- α-cristobalite SiO2(101) surface with 4.9 Si-H groups per nm², reaction Si-H* + MoCl5 → Si-Cl* + MoHCl4, 1.63 nm² supercell: r²SCAN+rVV10 Si–Cl separation at the saddle point for the bond that forms 2.49 angstrom, Mo–H separation at the saddle point for the bond that forms 1.82 angstrom, Si–H separation at the saddle point for the bond that breaks 1.61 angstrom, Mo–Cl separation at the saddle point for the bond that breaks 2.49 angstrom, TS imaginary frequency (lower bound) 100 1/cm, ΔE_ZPE of the transition state with respect to the isolated reactants -0.01 eV
- Si0.5Ge0.5(100)-(2×1) with one Cl per dimer atom, etch step (*Ge)(*GeCl)(*Si)SiCl + Cl2(g) → (*Ge)(*Si)SiCl2 + *GeCl2 (Cl2 breaking the Si-Ge dimer bond), 1.22 nm² surface cell: r²SCAN+rVV10 (remark: one random arrangement of the alloy) interatomic Si-Cl distance in the activated complex (bond made by the reaction) 2.27 angstrom, interatomic Ge-Cl distance in the activated complex (bond made by the reaction) 3.93 angstrom, Cl-Cl distance at the transition state, a bond that the reaction breaks 2.41 angstrom, interatomic Si-Ge distance in the activated complex (bond cleaved by the reaction) 2.61 angstrom, minimum possible magnitude of the TS imaginary frequency 184 1/cm
- Cl-terminated Si(111) with one Cl per top-layer Si atom, etch step Cl(g) → Cl (on the site's own Si), with the surface's Si-Si and Si-Si (the named bond) parted (the first reaction of Cl• near the Si-Si back bond of (*Si)2SiCl2; once the site has reacted with 1 Cl2), 1.15 nm² surface cell: r²SCAN+rVV10 (remark: an adsorbed atom starts beneath the surface; includes the strain of a crowded layer) interatomic Si-Cl distance in the activated complex (bond made by the reaction) 2.76 angstrom, minimum possible magnitude of the TS imaginary frequency 210 1/cm
- clean Ru(0001) surface, reaction SiMe3Cl → SiMe3* + Cl* (SiMe3Cl = chlorotrimethylsilane), 1.01 nm² supercell: r²SCAN+rVV10 Si–Cl separation at the saddle point for the bond that breaks 2.44 angstrom, TS imaginary frequency (lower bound) 159 1/cm
- bare Ir(111), reaction SiH2Cl* → SiH2* + Cl* (further dissociation; following SiH2Cl2 → SiH2Cl* + Cl*; the grafted Si is bonded to two Ir of the surface), 1.02 nm² cell: r²SCAN+rVV10 (remark: a ligand had already left the adsorbed group, unlike in the equation; the starting fragment isn't quite the equation's) R(Si-Cl) in the transition-state geometry, bond broken 2.57 angstrom, lower bound on ν_imag at the transition state 153 1/cm